VPt7 (space group I4/mmm), (100) surface, 5.8 Å film; HSE (remark: doubtful: it includes the strain energy of another functional's geometry); surface energy 2.18 J/m^2
Ga3NAsSb (space group Cm), (010) surface, 7.6 Å film; PET-OMAD-S (machine-learned potential); surface energy 0.44 J/m^2
Eu2PBr(11-20) (space group #166), thickness t = 6.3 Å; r²SCAN (remark: doubtful: it includes the strain energy of another functional's geometry); surface energy 0.88 J/m^2
intermetallic TaZn3(0001) (space group #194), thickness t = 6.7 Å; r2SCAN+SOC; surface energy 1.95 J/m^2